At the r2SCAN+D3(BJ) level, α-calcium difluoride (initial space group: Immm) shows an energy relative to the fluorite phase of 0.000 meV per atom.